Simulation summary

[r2SCAN + T-matrix and Boltzmann transport] wurtzite AlN (P63mc), Sr on Al's site, charge -1, no free-carrier scattering, 1e20 defects/cm³, 300 K, relaxation-time approximation (remark: this method missed its lab check on dopants that give free carriers; the defect's scattering is probably a little low): phonon frequency (below which 50% of the heat is carried) = 6.0 THz, phonon mean free path (below which 50% of the heat is carried) = 60 nm
[RPBE//r2SCAN+rVV10] amorphous InGaZnO4 with 6.9 OH per nm², reaction O-H* + O-Mg(C5H5)* → (O)2Mg* + CpH (later ligand exchange; following O-H* + MgCp2 → O-Mg(C5H5)* + CpH; the grafted Mg is bonded to one O and one OH of the surface), 1.16 nm² cell (remark: r2SCAN+rVV10 missed its lab check on barriers; may be largely strain; one patch of a glass that a learned potential made): activation barrier = 0.61 eV, reverse barrier (from the adsorbed products) = 0.35 eV, overall barrier (largest rise from any state to a later one, desorption included) = 0.66 eV
[LC-ωPBE-D3(BJ)/SMD//B3LYP-D4] the aqueous reaction Si(NH2)(OSiH3)2(NHSiH3) + H2O → SiH3(NH2) + Si(OH)(NH2)(OSiH3)2, undissociated molecules at 1 mol/L in pure water, no explicit solvent (remark: checked against only a few measurements): Gibbs energy of reaction at 25 °C = -27.2 kJ/mol
[r2SCAN ΔSCF on r2SCAN+rVV10 geometries] clean Mo(110) surface, Si atom (in C3H9Si; bonded to 3 C, and to 3 Mo of the surface) of reacted SiMe3Cl (split into C3H9Si (on Mo) and Cl (on Mo)), coverage 0.89 per nm² (remark: its lab check passed, but had no case like this; other products may be lower): core-level Si 2p3/2 binding energy (from the Fermi level, calibrated to one measured line) = 99.81 eV
[scalar-relativistic r2SCAN] neutral Cs atom interacting with a neutral Re atom in vacuum, lowest electronic state found, positive if the Re end is positive: dipole moment (0.9 Å apart) = -5.35 D, dipole moment (1 Å apart) = -4.07 D, dipole moment (1.1 Å apart) = -2.61 D, dipole moment (1.2 Å apart) = -1.59 D, dipole moment (1.3 Å apart) = -0.78 D, dipole moment (1.4 Å apart) = -0.75 D
[rev-vdW-DF2] As in place of one W atom 3.1 Å below the Si-terminated tetragonal WSi2(112) surface, As relaxes off the site (remark: metastable, as a structure with a displaced host atom lies lower): height of As above the clean surface's top atoms = -2.26 Å, displacement of As from the lattice site = 0.88 Å, distance from As to the nearest Si = 2.59 Å, distance from As to the nearest W = 2.68 Å, Bader charge of As = -0.37 e, largest displacement of a host atom = 0.88 Å
[ωB97M-V/SMD//B3LYP-D4 with 12 explicit outer waters] aqueous [CoCl4(H2O)2]⁻ ion, octahedral, singlet (remark: a closed shell was kept, though an open one is lower): total intrinsic atomic orbital charge on the outer waters = -0.02 e
[r2SCAN-D4//PBE0-D3(BJ)] gas-phase reaction SiH3CH3 → SiHCH3 + H2 (remark: the same calculation in ωB97M-V missed its lab check on main-group barriers; the saddle lies below the separated products): activation enthalpy at 298 K (one step) = 239.6 kJ/mol